DFT results

* α-Al$_{2}$O$_{3}$, C$_{\mathrm{O}}$ defect, charge -1, C2 symmetry: PBEsol at r2SCAN's lattice mean separation of the defect's carbon atom from 2 neighbouring aluminum atoms 1.879 angstrom